Q: What does PBEsol give for a (100) slab of CoScC₂ [P4/nmm, #129] (8.3 Å thick)?
A: The D(E) averaged from about 0.2 eV below to about 0.2 eV above EF is 0.341 states/eV per atom.

Task: estimate the HSE06 result for Ni₂TbGe₂ [I4/mmm, #139].
Answer: D(E) averaged from about 0.2 eV below to about 0.2 eV above EF 1.067 states/eV per atom, electron spin polarization in an energy window around EF -61.80 % and maximum spin magnetic moment on a single atom 6.098 Bohr magnetons